First-principles data

crystal & symmetry & functional & result \\
\hline
D019 YAl$_3$ & - & DFT (r2SCAN) & ⟨q$_{Bader}$⟩(Y) 1.43 e; ⟨q$_{Bader}$⟩(Al) -0.48 e \\
Ta5In & Cmmm & DFT (r2SCAN) & ⟨q$_{Bader}$⟩(Ta) 0.12 e; ⟨q$_{Bader}$⟩(In) -0.61 e \\
TlTaBr6 & C2/c & r²SCAN+rVV10 & ⟨q$_{Bader}$⟩(Tl) 0.74 e; ⟨q$_{Bader}$⟩(Ta) 2.31 e; ⟨q$_{Bader}$⟩(Br) -0.51 e \\
tetragonal Sr$_5$In$_4$Al & P4/mmm & DFT (r2SCAN) & ⟨q$_{Bader}$⟩(Sr) 1.27 e; ⟨q$_{Bader}$⟩(In) -1.27 e; ⟨q$_{Bader}$⟩(Al) -1.28 e \\